Computed values

With HISS, we obtain for Rh substituting for Al in α-aluminum(III) oxide (R3̄c) (spin-polarized, total moment 2 μB at charge state -2 and 1 μB at charge state -3) (remark: one charge is never the lowest (negative U)) a total mass-weighted distortion ΔQ (-2/-3) of 7.53 amu^½ Å and a largest atom displacement on changing charge state, -2/-3 of 0.92 Å.
Calculations on the gas-phase dissociative ionization e⁻ + Nb(O)Me → NbMe + O⁺ + 2 e⁻ with ωB97M-V//ωB97X-D3(BJ) (remark: not checked against measurements) yield a thermochemical threshold at 0 K of 21.26 eV.
Calculations on an O atom (bonded to 2 Ga and 1 Zn; 3.26 Å from the defect) at interstitial H (charge -1; as a hydroxyl; nearest metals Ga at 2.3 Å, Zn at 2.6 Å, In at 2.8 Å, In at 2.8 Å and Zn at 2.9 Å) in a-InGaZnO₄ (low density, 5.53 g/cc) with LAK on r²SCAN geometries (remark: such values missed their lab check; a learned potential made the glass; it may ionize in a larger cell; metals trap two of the electrons, and in HSE06 such forms are almost never as stable as charge +1; includes a lasting rearrangement of the glass) yield a C_Q(¹⁷O) of 5.27 MHz.
Calculations on the gas-phase reaction GaMe2(OEt) → GaMe2(OH) + C2H4 with r²SCAN-D4//PBE0-D3(BJ) (remark: not checked against measurements) yield an enthalpy of activation at 298 K (one step) of 246.5 kJ/mol.